Computed values

the N_O defect in amorphous Ga2O3 (charge +1, as N bonded to an O, with O bonded to Ga at 1.84 Å, Ga at 1.92 Å, and N bonded to Ga at 1.90 Å, Ga at 1.91 Å) was studied in DFT-r2SCAN (remark: a learned potential made the glass), where its O-N bond length equals 1.534 Å, its highest harmonic wavenumber of the defect with the host atoms frozen equals 797 cm⁻¹, its QTAIM charge of that O atom equals -0.95 e and its QTAIM charge of that N atom equals -0.88 e.
Within DFT-r2SCAN, the nitrogen-on-oxygen substitutional defect in InGaZnO4 (amorphous, low density, 5.24 g/cm³) (charge +1, as N bonded to an O, with O bonded to Ga at 1.83 Å, Zn at 2.30 Å, and N bonded to Ga at 1.87 Å, Zn at 2.00 Å, Zn at 2.03 Å) (remark: a learned potential made the glass; the holes would rather be in the valence band) is found to have an O-N bond length of 1.534 Å, a highest harmonic wavenumber of the defect with the host atoms frozen of 784 cm⁻¹, a QTAIM charge of that O atom of -0.90 e and a QTAIM charge of that N atom of -0.92 e.